First-principles data

monoclinic B5 Li1 O10 Pb1 [P2_1/c, No. 14]; HSE; calculated band gap 1.8 eV
hexagonal C3 Mo2 Tc2 [P6_3/mmc, No. 194]; r²SCAN; calculated band gap 0.0 eV
MgZnS2 [P-4m2]; HSE; calculated band gap 3.8 eV
LaIr2 [Fd-3m]; revTPSS; calculated band gap 0.0 eV [experimental value: band gap 0 eV (a metal, no gap)]
Ag2O [Ibam]; HSE; calculated band gap 0.9 eV [experimental value: Ag2O (Pn-3m): band gap 1.2 eV (300 K)]
monoclinic I4 Mg1 Sn1 [P2/m, No. 10]; DD-r2SCANH with spin-orbit coupling; calculated band gap 3.3 eV
orthorhombic Mo4 Ni1 Pt3 [Pmmn, No. 59]; r²SCAN; calculated band gap 0.0 eV
monoclinic Ge1 Hf3 O12 Si2 [C2/c, No. 15]; HSE; calculated band gap 6.5 eV
PbVO3 [P4mm]; r²SCAN; calculated band gap 1.2 eV
tetragonal Cd1 F6 Sn1 [P4_2/n, No. 86]; r2SCAN+rVV10; calculated band gap 4.8 eV
orthorhombic Ca2Si; HSE; calculated band gap 0.7 eV [experimental value: band gap 0.9 eV (298 K, from conductivity slope or optical absorption edge, not stated which)]
monoclinic Al2 Se5 Zn2 [P2_1, No. 4]; HSE; calculated band gap 3.1 eV